1. clean Cu(111) surface, F atom (bonded to Sn, and to 2 Cu of the surface) of intact adsorbed SnF4, adsorbed at a surface density of 1.14 × 10¹⁴ per cm²: r2SCAN ΔSCF on r2SCAN+rVV10 geometries (remark: its lab check passed, but had no case like this; partly dissociated, with a bond stretched by over 18%) F 1s BE (vs. E<sub>F</sub>, one-point calibration to experiment) 683.64 eV
2. MoCp2Cl2 adsorbed on Mo(110) precovered with 24.0 B per nm², lateral cell area: 1.75 nm²: rev-vdW-DF2 (remark: the search may have missed a lower arrangement of the layer) adsorbate net charge from Bader charge analysis 0.11 e, ΔWF on adsorption -0.97 eV, highest harmonic wavenumber of the adsorbate 3175 cm-1
3. polar orthorhombic (Pca21) ZrO<sub>2</sub> with Ba on 3.12% of the cation sites and Mo on 3.12% of the cation sites, zero stress, single Zr<sub>30</sub>BaMoO<sub>64</sub> SQS cell, homogeneous polarization switching with polar and spacer layers interchanged: DFT-PBEsol (remark: the same calculation in r2SCAN+rVV10 missed its lab check; real films switch at far lower fields) intrinsic coercive field from the maximum slope of the switching path, forward 6.8 MV/cm, intrinsic coercive field from max. dE/dP along the path, backward switching 7.2 MV/cm
4. SiH2I adsorbed on Ni-terminated δ-Ni2Si(100) (axes b < a < c) precovered with 5.7 CO per nm², 1.05 nm² cell: r2SCAN+rVV10//rev-vdW-DF2 (remark: the same calculation in rev-vdW-DF2 missed its lab check on clean surfaces; the layer rearranges into a higher form than its reference, and a lower one may exist) E<sub>f</sub> [SiH<sub>4</sub>(g)/HI(g)/H<sub>2</sub>(g) reference] -2.46 eV
5. gaseous SrH2, name: strontium dihydride: binary-encounter-Bethe (BEB) theory on G0W0 levels//ωB97X-D3(BJ) (remark: not checked against measurements) ⟨σ<sub>ion</sub> v⟩ for Maxwellian electrons at kT_e = 2 eV 1.5e-15 m³/s, ⟨σ<sub>ion</sub> v⟩ for Maxwellian electrons at kT_e = 3 eV 7.4e-15 m³/s, ⟨σ<sub>ion</sub> v⟩ for Maxwellian electrons at kT_e = 5 eV 2.9e-14 m³/s, ⟨σ<sub>ion</sub> v⟩ for Maxwellian electrons at kT_e = 10 eV 9e-14 m³/s
6. reaction Al(Me-amd)(C2H5)2* → Al(Me-amd)(C2H5)* + C2H5* on Al-terminated Ni2Al3(10-11), Me-amd: N,N'-dimethylacetamidinate: harmonic transition-state theory on RPBE//rev-vdW-DF2 (remark: further bonds break past the saddle) log10(k<sub>1</sub>/s⁻¹), forward step, T = 200 °C 6.6, log10(k<sub>1</sub>/s⁻¹), forward step, T = 300 °C 7.9, log10(k<sub>1</sub>/s⁻¹), forward step, T = 400 °C 8.8, log10 k<sub>b</sub> (s⁻¹ per site, unit coverages) at 300 °C -1.7, log10 γ at 300 °C, γ = reaction probability per gas-surface collision -11.2
7. C-for-O substitution with extra H near the interface of a-SiO<sub>2</sub> capping a-InGaZnO<sub>4</sub> (model 2), 3.4 Å into the a-InGaZnO<sub>4</sub> from interface 2: HISS (remark: one site in one model; a metastable level in HSE06; the glass itself may hold the carrier; the passivant doesn't stay bonded at the defect; includes a wider rearrangement of the stack; an unsure charge correction; its depth differs with its charge; the same calculation in HSE06 missed its lab check) thermodynamic transition level ε(+7/+5) relative to the valence band maximum of amorphous InGaZnO<sub>4</sub> 2.99 eV, thermodynamic transition level ε(+5/+3) relative to the valence band maximum of amorphous InGaZnO<sub>4</sub> 3.40 eV
8. clean Al(111) surface, band of the antisymmetric C-H stretch of CH3 bonded to N (4 modes per cell) at the reacting site before the step SiMe3* → SiMe2* + Me* (earlier: SiMe3(NMe2) dissociates at its bond to NMe2), A<sub>cell</sub> = 1.1 nm²: DFT-PBEsol (remark: such values missed their lab check in r2SCAN+rVV10) intensity-weighted band center in the harmonic approximation 2962 cm-1
9. wurtzite aluminium nitride (space group #186), Zr dopant on an Al site (Zr<sub>Al</sub>), charge -1, spin 1, about C3v symmetry, nucleus: N with 4 Al at 1.92 to 1.93 Å and 1 Zr at 2.66 Å, 2.66 Å from the atom with the most spin: r2SCAN on HSE06 geometries (remark: in a test radical the isotropic part was over 25% off the all-electron value) ¹⁴N isotropic hyperfine coupling constant 0.57 MHz, axial part b of the ¹⁴N hyperfine interaction (A∥ = a<sub>iso</sub> + 2b) -0.74 MHz
10. trigonal HfS<sub>2</sub> (hafnium(IV) sulfide) (space group #164), 1T, tension along [0001], other stresses relaxed: rev-vdW-DF2 true stress at 1% elongation 0.35 GPa, true stress at 2.5% elongation 0.76 GPa, true stress at 5% elongation 1.22 GPa, true stress at 7.5% elongation 1.46 GPa, true stress at 8.8% elongation 1.55 GPa, true stress at 10% elongation 1.57 GPa
11. O vacancy with added H near the amorphous Al<sub>2</sub>O<sub>3</sub>/amorphous SiO<sub>2</sub> interface, 1.7 Å into the a-SiO<sub>2</sub> from interface 1: HISS (remark: one site in one model; the same calculation in HSE06 missed its lab check) thermodynamic transition level ε(+1/-1) relative to the valence band maximum of amorphous Al<sub>2</sub>O<sub>3</sub> 5.69 eV
12. bare Nb(110), ordered monolayer of the thiol C8H18S (R-SH → RS* + ½ H2, R = octyl), 3.72 molecules per nm², 2 per cell: r2SCAN+rVV10 on rev-vdW-DF2 geometries (remark: this kind of calculation missed its lab check; such changes were mostly too negative) ΔΦ -2.04 eV
13. hexagonal TiB<sub>2</sub> (titanium diboride) (space group #191), Os<sub>i</sub> migration: DFT-r2SCAN (remark: not checked against measurements) migration energy in the (001) plane 1.16 eV, 3D migration barrier 2.30 eV, relative energy of the true interstitial configuration, referenced to the most stable configuration with the atom on a host site 0.69 eV, direct interstitial hopping barrier (no intermediate substitutional configuration) 0.46 eV
14. O-transfer step from adsorbed HCOO to the Rh(100) surface, HCOO* → HCO* + O*: harmonic transition-state theory on optB88-vdW//rev-vdW-DF2 (remark: the same calculation in rev-vdW-DF2 missed its lab check on barriers) log10(k<sub>1</sub>/s⁻¹), forward step, T = 200 °C 2.9, log10(k<sub>1</sub>/s⁻¹), forward step, T = 300 °C 4.5, log10(k<sub>1</sub>/s⁻¹), forward step, T = 400 °C 5.7, log10 k<sub>b</sub> (s⁻¹ per site, unit coverages) at 300 °C 4.8
15. a-InGaZnO (In:Ga:Zn = 3:2:1), Ga atom (bonded to 5 O at 1.88 to 2.00 Å), melt-quench model no. 8, without defects: DFT-r2SCAN (remark: such values missed their lab check; a learned potential made the glass) C_Q(⁷¹Ga) 8.0 MHz, quadrupole asymmetry parameter η 0.59
16. monoclinic hafnium(IV) oxide (space group #14), vacancy-Nb pair (v<sub>O</sub>–Nb<sub>Hf</sub>), S = 1/2 center of charge 0 and roughly C1 symmetry, on the O site coordinated by 4 Hf at 2.20 Å on average: DFT-HSE06 total net spin on hafnium atoms 0.01 electrons, total net spin on niobium atoms 0.81 electrons, total net spin on oxygen atoms 0.18 electrons
17. nitrided SiO2 on the polar faces of 4H-SiC, N atom (bonded to 3 Si at 1.78 to 1.80 Å; 2.8 Å from the defect's centre; 1.0 Å into the 4H-SiC from the interface at the C face (000-1) of 4H-SiC) at interstitial H (charge -1; 0.5 Å into the amorphous SiO2 from the interface at the C face (000-1) of 4H-SiC) in a stack: r2SCAN ΔSCF on HSE06 geometries (remark: atoms' shifts narrowly missed their lab check; one small model of the interface; its carriers may lie in a trap of the stack's own; the H stays a proton, with its electrons on the stack's own atoms) XPS binding-energy shift of N 1s from the same atom's defect-free value -0.62 eV
18. Si-site vacancy with 3 H atoms added, near the interface of SiO<sub>2</sub> on (001) Si (model 2), located in Si, interface 1 at a distance of 2.7 Å: DFT-HSE06 (remark: one site in one model; this method missed its lab check) a<sub>iso</sub> (29Si, atom with the most spin, q = 0) -314.9 MHz
19. Si<sub>3</sub>H<sub>8</sub> on Co/Si-terminated CoSi(100) with 3.4 preadsorbed CO per nm², lateral cell area: 1.17 nm²: rev-vdW-DF2 (remark: this method missed its lab check on clean surfaces; it may split as it lands; an adsorbate has partly split; an adsorbed state may be short-lived) ΔΔE_ads vs. clean surface (positive = weaker binding) 1.05 eV
20. amorphous Ga-Zn-O with Ga:Zn = 1:5, Zn atom (bonded to 4 O at 1.92 to 2.06 Å), melt-quench model no. 3, without defects: DFT-r2SCAN (remark: such values missed their lab check; a learned potential made the glass) C_Q(⁶⁷Zn) -21.6 MHz, quadrupole asymmetry parameter η 0.49
21. α-quartz silicon(IV) oxide, Na-Mg pair (Na<sub>i</sub>–Mg<sub>Si</sub>), charge -1, atom: O with 1 Si at 1.56 Å, 1 Mg at 1.93 Å and 1 Na at 2.14 Å, 1.9 Å from the defect: DFT-r2SCAN ground-state partial charge on oxygen from Bader analysis -1.61 e, defect-induced change in the Bader charge on oxygen 0.02 e
22. cubic BN (boron nitride) (space group #216), vacancy-C pair (v<sub>N</sub>–C<sub>N</sub>), charge +1, spin 1/2, about Cs symmetry, nucleus: B with 3 N at 1.57 Å and 1 C at 1.62 Å, 5.28 Å from the atom with the most spin: PBEsol on HSE06 geometries ¹¹B isotropic HFCC 12.3 MHz, ¹¹B anisotropic hyperfine constant b (A∥ = a + 2b) 2.12 MHz, nuclear quadrupole coupling constant of ¹¹B -0.75 MHz, spin-up minus spin-down electron count in the atom's Voronoi cell 0.019 electrons
23. a-InGaZnO (In:Ga:Zn = 2:3:1), O atom (neighbours Ga at 1.85 Å (which has 4 O), In at 2.09 Å (5 O), In at 2.21 Å (5 O); 2.16 Å from the defect) at an O vacancy (charge +1; the missing O was bonded to 1 In and 2 Ga; nearest metals Ga at 1.8 Å, In at 2.0 Å, Ga at 2.2 Å, Zn at 3.0 Å and In at 3.2 Å): DFT-r2SCAN (remark: a learned potential made the glass; this form is never the stable one in HSE06) spin-up minus spin-down s-electron count in the atomic PAW sphere 0.006 electrons, p-projected spin density integrated over the atomic PAW sphere 0.060 electrons
24. gaseous AsPhCl2, name: dichloro(phenyl)arsine: binary-encounter-Bethe (BEB) theory on G0W0 levels//ωB97X-D3(BJ) (remark: not checked against measurements) electron-impact total ionization cross section (TICS) at 10 eV 0.110 Å², electron-impact total ionization cross section (TICS) at 12 eV 1.19 Å², electron-impact total ionization cross section (TICS) at 15 eV 4.23 Å², electron-impact total ionization cross section (TICS) at 20 eV 9.82 Å², electron-impact total ionization cross section (TICS) at 30 eV 17.6 Å², electron-impact total ionization cross section (TICS) at 50 eV 23.5 Å²